Simulation summary

Calculations on the (0001) surface of LiZn3 [P63/mmc] (8.7 Å film) with DFT (PBE) yield a work function φ of 4.11 eV.

Calculations on the (001) surface of FeAsS [P21/c] (8.0 Å film) with DFT (PBEsol) (remark: doubtful) yield a work function φ of 4.95 eV.

With r2SCAN meta-GGA, we obtain for a freestanding sheet of monoclinic WReS3Te [P21/m, #11] (3-layer-thick film) (remark: doubtful) a work function φ of 4.79 eV.

Calculations on the (100) facet of tetragonal thorium diantimonide (ThSb2) [P4/nmm, #129] (10.9 Å slab) with rev-vdW-DF2 yield a work function φ of 4.29 eV.

With DFT (PBEsol), we obtain for a freestanding sheet of TaMoSe4 a work function φ of 5.46 eV.

With DFT (PBEsol), we obtain for a (001) surface slab of palladium (Pd) (around 10 angstroms thick, outermost palladium swapped out for copper) a work function φ of 4.57 eV.

With optB88-vdW, we obtain for a freestanding sheet of monoclinic TaMoS4 [Cm, #8] (2-layer-thick film) a work function φ of 6.23 eV.

Calculations on the (001) surface of BaCuO2 [Cmcm] (6.0 Å film) with r2SCAN meta-GGA yield a work function φ of 2.97 eV.

With DFT-LDA, we obtain for the tetragonal NiCuAl2(110) surface [P4/mmm, #123] (10.2 Å slab) a work function φ of 4.83 eV.

Calculations on the (11-20) facet of hexagonal titanium monoxide (TiO) [P-6m2, #187] (8.4 Å slab) with DFT (PBEsol) yield a work function φ of 3.83 eV. As measured, TiO (phase not stated) has a work function of 4.7 eV (photoemission spectroscopy).

With RPBE, we obtain for the (010) surface of ZrTiSi4 [Amm2] (9.0 Å film) a work function φ of 4.24 eV.

Calculations on the (100) surface of AuSn2 [Pbca] (10.4 Å film) with DFT (PBE) yield a work function φ of 4.22 eV.